Calculated properties

Within PET-OMAD-S (machine-learned potential), Ge3Si5 (R3m, no. 160) (ε_[0001] = +0.8%, uniaxial) is found to have an energy relative to the unstrained cell of 0.556 meV/atom and a uniaxial stress, positive in tension of 1.086 GPa. ScInGa2N4 (P2/m) (+2% uniaxial strain along [001]) was studied in PET-MAD-S 1.6+D3(BJ) (machine-learned potential), where its energy relative to the unstrained cell equals 4.074 meV/atom and its uniaxial stress, positive in tension equals 5.964 GPa. zinc blende MgTe (+2.4% strain along the [001] axis, no transverse cell relaxation) was studied in DFT (PBEsol), where its energy relative to the unstrained cell equals 2.705 meV/atom and its uniaxial stress, positive in tension equals 1.079 GPa. Al2MgSe4 (I-42m, no. 121) (+1.5% (001) biaxial strain) was studied in r2SCAN meta-GGA, where its energy relative to the unstrained cell equals 2.898 meV/atom and its mean in-plane stress, positive in tension equals 1.202 GPa.